alpha-cristobalite SiO2 / BKS (force field) / energy relative to the P43212 structure: 0.00 meV/atom